PBE gives GeSi5N8 [Pm] (-4.5% biaxial strain in the (001) plane) (remark: doubtful) an orientationally averaged effective hole mass (harmonic average) of 5.774 m₀ and an E_strain of 64.32 meV/atom.

WC gives In2SeS [P3m1] a calculated minimum direct band gap of 0.374 eV.

PBE+D3(BJ) predicts that VZr3S2Se6 [#6] has an average V-site bond length (6 nearest neighbors) of 2.511 angstrom.

PBE predicts that LiNbSe3 [#167] has a mean atomic volume of 23 Å3/atom.